a free-standing (100) film of 6 cation layers cut from β (C2/m) Ga2O3, indexed on a 12.2 × 3.0 × 5.8 Å cell, 2×1 cell, bare, doped with 1 Sn for Ga and 1 N for O per 35 Å² cell, dopants in the middle layers
functional: PBEsol on r2SCAN+rVV10 geometries
remark: not checked against measurements
solution energy (taking up rutile SnO2 and NH3 and giving off β-Ga2O3 and H2O): 1.573 eV per Sn
magnitude of the change on doping in the vacuum-level step: 0.15 eV